orthorhombic Au2ScSi in Cmcm / optPBE-vdW / density of states within about 0.2 eV of the Fermi energy 0.412 states/eV per atom
monoclinic BiIrSb in P2_1/c, (1 0 0) face, 18.3-Å-thick slab / PBEsol / E_vac − EF 4.43 eV